Compound & Space group & System & Method & Result \\
\hline
thortveitite-type Sc2Ge2O7 & C2/m & -1.5% biaxial strain in the (100) plane & HSE06 hybrid DFT & maximum first-shell Ge–neighbour separation r$_{max}$ 1.748 Å; strain along the (100) plane normal 1.460 % \\
Ge3Si7 & Imm2 & +0.5% uniaxial strain along [010] & HSE06 hybrid DFT & maximum first-shell Ge–neighbour separation r$_{max}$ 2.434 Å; avg. transverse strain ε$_T$ -0.099 % \\